## glassy WO3, reaction W-O + H2O → W-OH + H-O of one molecule with one W-O bond, mean over 3 typical bonds
r²SCAN on r²SCAN+rVV10 geometries results
remark: the same calculation in r2SCAN+rVV10 missed its lab check on reaction energies; a learned potential made the glass; its cells are open ones, with large voids; the search is unsure in glasses with a metal; at some sites the attacked bond doesn't fully break
energy change on reaction, starting from the free gas and the gas-free glass (negative when favoured): 0.13 eV

## a-InGaO (In:Ga = 3:1), In atom (bonded to 6 O; to 5 O without the defect; 2.49 Å from the defect) at two interstitial H from a split H2 (charge 0; as one H on metal and a hydroxyl; the metals nearest to either H are In at 1.9 Å, In at 2.4 Å, Ga at 2.4 Å, In at 2.5 Å and In at 2.9 Å)
r2SCAN results
remark: such values missed their lab check, which had only other elements; a learned potential made the glass
¹¹⁵In NQCC (C_Q): -151 MHz
η (EFG): 0.66